DFT results

W on Ga's site with added H near the interface of amorphous SiO2 on β-Ga2O3(-201), 2.6 Å into the β-Ga2O3 from interface 1 / HSE (remark: one site in one model; this method missed its lab check) / isotropic hyperfine coupling constant A_iso of the 183W nucleus with the most spin density, charge state +2: -95.3 MHz